r2SCAN+rVV10 predicts that a gain peak (mostly the Mo-N stretch of N bonded to Mo and Si) in the infrared difference spectrum (after less before, reacting groups only, field normal to the surface, 20 cm-1 line width) of the step N-H* + MoCl5 → N-MoCl4* + HCl on β-Si3N4(0001) with NH2 and NH coverages of 6.0 and 6.0 nm⁻² (cell covering 1.5 square nanometres) (remark: not checked against measurements; other bonds also changed, which the equation doesn't show; the product may have lower forms) has a height-matched single-line IR intensity gained per simulation cell of 160 km/mol. r2SCAN+rVV10 gives a gain peak (mostly the O-H stretch of weakly hydrogen-bonded OH bonded to Si) in the infrared difference spectrum (after less before, reacting groups only, field normal to the surface, 20 cm-1 line width) of the step O-HfBr3* + H2O → O-HfBr2(OH)* + HBr (earlier: HfBr4 binds at O-H and loses Br as HBr) on α-cristobalite SiO2(101) with 4.9 single silanols per nm² (1.6 nm² cell) (remark: not checked against measurements; the product may have lower forms) a height-matched single-line IR intensity gained per simulation cell of 81 km/mol.